Simulation summary

When Mg solute at the Σ9 (221)[1-10] STGB in fcc Cu (substituting for Cu, 2.61 solute atoms per nm²) is calculated with r²SCAN, the shortest Mg-Cu distance is 2.43 Å, the Bader charge of the Mg solute is 1.59 e and the expansion normal to the boundary, relative to the clean one is 0.07 Å.